First-principles data

| formula | space group | method | result |
|---|---|---|---|
| RhAs2 | P21/c | DFT-PBEsol | G$_H$ 86.81 GPa; E$_{VRH}$ 218.9 GPa; Voigt-Reuss-Hill Poisson ratio ν$_{VRH}$ 0.261; longitudinal sound speed in the polycrystalline material 5.739 km/s; polycrystalline transverse sound velocity 3.264 km/s |
| Ti$_2$PtPd | Cmmm, no. 65 | PET-MAD-S 1.6 (machine-learned potential) | G$_H$ 71.37 GPa; E$_{VRH}$ 188.0 GPa; Voigt-Reuss-Hill Poisson ratio ν$_{VRH}$ 0.317; longitudinal sound speed in the polycrystalline material 4.972 km/s; polycrystalline transverse sound velocity 2.572 km/s; Debye temperature derived from elastic moduli 345.4 K |
| Ge2Nb4GaSiSb4 | I-42m | PET-OMat-S (machine-learned potential) | G$_H$ 72.29 GPa; E$_{VRH}$ 180.1 GPa; highest zone-center phonon frequency of the computed cell 291.7 cm^-1; enthalpy of mixing ΔH$_{mix}$ from the P-4m2 end members GeNb$_2$SiSb$_2$ and GeNb$_2$GaSb$_2$ -3.412 meV/atom; Voigt-Reuss-Hill Poisson ratio ν$_{VRH}$ 0.246; longitudinal sound speed in the polycrystalline material 5.203 km/s |
| AgGa$_2$Al$_5$ | Fmmm, no. 69 | PET-MAD-S 1.6 (machine-learned potential) | G$_H$ 26.49 GPa; E$_{VRH}$ 71.97 GPa; Voigt-Reuss-Hill Poisson ratio ν$_{VRH}$ 0.358; longitudinal sound speed in the polycrystalline material 4.939 km/s; polycrystalline transverse sound velocity 2.321 km/s; Debye temperature derived from elastic moduli 307.8 K |
| Sc4In3GaO12 | P-1 | DFT-PBEsol | G$_H$ 60.58 GPa; E$_{VRH}$ 161.9 GPa; Voigt-Reuss-Hill Poisson ratio ν$_{VRH}$ 0.337; longitudinal sound speed in the polycrystalline material 6.554 km/s; polycrystalline transverse sound velocity 3.253 km/s |
| Ta$_2$W$_4$Mo | R-3m, no. 166 | PET-MAD-S 1.6 (machine-learned potential) | G$_H$ 99.99 GPa; E$_{VRH}$ 257.4 GPa; single-crystal elastic constant C11 334.9 GPa; single-crystal elastic constant C12 135.0 GPa; single-crystal elastic constant C13 135.6 GPa; single-crystal elastic constant C33 331.4 GPa |
| ScAl$_2$Si | Cmcm, no. 63 | PET-MAD-S 1.6 (machine-learned potential) | G$_H$ 35.64 GPa; E$_{VRH}$ 94.45 GPa; Voigt-Reuss-Hill Poisson ratio ν$_{VRH}$ 0.325; longitudinal sound speed in the polycrystalline material 6.665 km/s; polycrystalline transverse sound velocity 3.394 km/s; Debye temperature derived from elastic moduli 440.0 K |
| MgBeSe$_2$ | P-4m2, no. 115 | DFT-r2SCAN | G$_H$ 28.88 GPa; E$_{VRH}$ 75.19 GPa; highest zone-center phonon frequency of the computed cell 507.6 cm^-1; Voigt-Reuss-Hill Poisson ratio ν$_{VRH}$ 0.302; longitudinal sound speed in the polycrystalline material 5.243 km/s; polycrystalline transverse sound velocity 2.793 km/s |
| AgCuCdSnS$_4$ | I-4, no. 82 | DFT-PBEsol | G$_H$ 20.34 GPa; E$_{VRH}$ 55.50 GPa; single-crystal elastic constant C11 81.07 GPa; single-crystal elastic constant C12 58.49 GPa; single-crystal elastic constant C13 61.22 GPa; single-crystal elastic constant C33 91.05 GPa |
| KBa$_2$SbO | P4/mmm, no. 123 | DFT-PBEsol | G$_H$ 27.21 GPa; E$_{VRH}$ 66.68 GPa; single-crystal elastic constant C11 78.23 GPa; single-crystal elastic constant C12 29.78 GPa; single-crystal elastic constant C13 17.42 GPa |
| LiTiRuAs | F-43m, no. 216 | PET-OMat-S+D3(BJ) (machine-learned potential) | G$_H$ 75.28 GPa; E$_{VRH}$ 195.6 GPa; single-crystal elastic constant C11 216.2 GPa; single-crystal elastic constant C12 135.1 GPa; single-crystal elastic constant C44 113.8 GPa; Voigt-Reuss-Hill Poisson ratio ν$_{VRH}$ 0.299 |
| Zn$_2$NiSi | P6$_3$/mmc, no. 194 | MACE-MPA-0 (machine-learned potential) | G$_H$ 51.63 GPa; E$_{VRH}$ 137.0 GPa; single-crystal elastic constant C11 223.6 GPa; single-crystal elastic constant C12 124.6 GPa; single-crystal elastic constant C13 74.06 GPa; single-crystal elastic constant C33 203.1 GPa |